Simulation summary

crystal  space group  case  theory  result
BaCaMgWN4  I-4  -  r²SCAN  lattice thermal conductivity along the most conductive direction at 300 K (r2SCAN) 5.22 W/m·K
TlAgAl₂Si₂O₈  #146  temperature: 300  r²SCAN  lattice thermal conductivity along the most conductive direction at 300 K (r2SCAN) 1.10 W/m·K; isotropic average of the lattice thermal conductivity tensor at 300 K without isotopic disorder (phonon Boltzmann equation, r2SCAN meta-GGA) 1.10 W/m·K; four-phonon scattering fraction for heat-carrying modes at 300 K from the Boltzmann transport equation with r2SCAN 22.8 %; r2SCAN BTE mean free path Λ_50 at 50% thermal conductivity accumulation at 300 K 5.4 nm; r2SCAN phonon thermal conductivity in the a direction at 300 K from Boltzmann transport theory 1.10 W/m·K; lattice contribution to the thermal conductivity along b at 300 K (Boltzmann transport, r2SCAN meta-GGA) 1.10 W/m·K
Ba₇Cd₂Zn₄Hf₄O₂₁  #8  -  r²SCAN  lattice thermal conductivity along the most conductive direction at 300 K (r2SCAN) 1.60 W/m·K
Tl₂Ba₂Bi₂Mg₁₁F₃₄  #2  temperature: 300  r²SCAN  lattice thermal conductivity along the most conductive direction at 300 K (r2SCAN) 1.37 W/m·K; isotropic average of the lattice thermal conductivity tensor at 300 K without isotopic disorder (phonon Boltzmann equation, r2SCAN meta-GGA) 1.29 W/m·K; four-phonon scattering fraction for heat-carrying modes at 300 K from the Boltzmann transport equation with r2SCAN 13.4 %; r2SCAN BTE mean free path Λ_50 at 50% thermal conductivity accumulation at 300 K 18.2 nm; r2SCAN phonon thermal conductivity in the a direction at 300 K from Boltzmann transport theory 1.25 W/m·K; lattice contribution to the thermal conductivity along b at 300 K (Boltzmann transport, r2SCAN meta-GGA) 1.34 W/m·K
PdF2-type magnesium difluoride  -  -  r²SCAN  lattice thermal conductivity along the most conductive direction at 300 K (r2SCAN) 9.76 W/m·K
Pb₂Si₃O₆(TeO₃)₂  #198  temperature: 300  r²SCAN  lattice thermal conductivity along the most conductive direction at 300 K (r2SCAN) 1.64 W/m·K; isotropic average of the lattice thermal conductivity tensor at 300 K without isotopic disorder (phonon Boltzmann equation, r2SCAN meta-GGA) 1.64 W/m·K; four-phonon scattering fraction for heat-carrying modes at 300 K from the Boltzmann transport equation with r2SCAN 9.0 %; r2SCAN BTE mean free path Λ_50 at 50% thermal conductivity accumulation at 300 K 65.4 nm; r2SCAN phonon thermal conductivity in the a direction at 300 K from Boltzmann transport theory 1.64 W/m·K; lattice contribution to the thermal conductivity along b at 300 K (Boltzmann transport, r2SCAN meta-GGA) 1.64 W/m·K
Ba₃Sr₃Au₄Al₄O₁₀  #146  temperature: 300  r²SCAN  lattice thermal conductivity along the most conductive direction at 300 K (r2SCAN) 0.92 W/m·K; isotropic average of the lattice thermal conductivity tensor at 300 K without isotopic disorder (phonon Boltzmann equation, r2SCAN meta-GGA) 0.83 W/m·K; four-phonon scattering fraction for heat-carrying modes at 300 K from the Boltzmann transport equation with r2SCAN 8.0 %; r2SCAN BTE mean free path Λ_50 at 50% thermal conductivity accumulation at 300 K 3.3 nm; r2SCAN phonon thermal conductivity in the a direction at 300 K from Boltzmann transport theory 0.78 W/m·K; lattice contribution to the thermal conductivity along b at 300 K (Boltzmann transport, r2SCAN meta-GGA) 0.78 W/m·K